Calculated properties

TaWS2Se2, sheet | MS2 (remark: doubtful) | vacuum work function: 5.5 eV